crystal, case, theory, remark, result
"amorphous multicomponent oxide with In, Ga and Zn cations in a mole ratio of 3:1:2", "In atom (neighbours O at 2.08, 2.16, 2.16 and 2.29 Å; H at 1.79 Å; nearest metal In at 2.99 Å; 1.79 Å from the defect) at interstitial H (charge -1; as H on metal; nearest metals In at 1.8 Å, In at 2.1 Å, Zn at 2.6 Å, Ga at 3.1 Å and In at 3.2 Å)", HSE06 on r²SCAN geometries, "such values missed their lab check, which had only other elements; a learned potential made the glass; usually not the lowest form at this charge", ¹¹⁵In quadrupolar coupling constant C_Q -211 MHz; electric field gradient asymmetry parameter 0.57
"SiBCN glass (H atomic fraction 8%, model stoichiometry Si28B24N54C8H10)", "one CH4 molecule, at one cell's bottleneck, in a ring of 5 Si, 3 B, 2 C and 6 N atoms, centred 1.58 Å from the nearest atom of the undisturbed glass, closest contact H to B 1.81 Å", r²SCAN+rVV10, "the glass is a bond-switching model; for the intact gas, which may also react with the glass", hop length 11.2 angstrom; maximum displacement of any glass atom between the initial and final states of the hop 1.5 angstrom; single-hop migration barrier from the shallower site (coarser settings) 2.08 eV; ΔE‡ for that one hop from the deeper to the shallower site (coarser settings) 2.12 eV
"m-HfO2(-111), clean surface", "ligand transfer O* + TiF4 → O-TiF3* + F*, which hands F to a top Hf atom (originally bonded to 6 O), 1.31 nm² cell", r²SCAN+rVV10, -, Bader atomic charge of the reacting hafnium atom in the transition-state structure 2.77 e; Bader atomic charge of the reacting oxygen atom in the transition-state structure -1.19 e; Bader atomic charge of the reacting titanium atom in the transition-state structure 2.40 e; Bader atomic charge of the reacting fluorine atom in the transition-state structure -0.74 e
tetragonal (P42/nmc) HfO2 with Co on 6.25% of the cation sites and compensating vacancies on 3.12% of the O sites, "stress-free, one quasi-random Hf30Co2O62 cell", DFT (r2SCAN), "the same calculation in r2SCAN+rVV10 missed its lab check; the tetragonal cell is distorted, and is tetragonal only on average", "⟨ε^S⟩, static relative permittivity 34.7; lowest principal low-frequency permittivity at constant strain, electronic plus ionic 19.3; intermediate principal static κ at fixed strain 32.4; largest eigenvalue of the static dielectric tensor at fixed strain 52.3"